Computed values

We ran VASP (PBEsol with hybrid band edges) on GaAs with 40% AlAs, doped with 10^17.6 cm⁻³ Be, grown at 900 °C with anion share 0.7 and found that its log10 of the holes per cm³ is 17.52 and its supersaturation is -1.08 eV.